Computed values

Task: estimate the scalar-relativistic CCSD(T) result for the rubidium–cesium neutral-atom pair in isolation (lowest electronic state found, head-on collision, vs. center-of-mass energy) (remark: not checked against measurements).
Answer: turning-point distance for a collision energy of 1000 eV 0.704 Å and turning-point distance for a collision energy of 3000 eV 0.4943 Å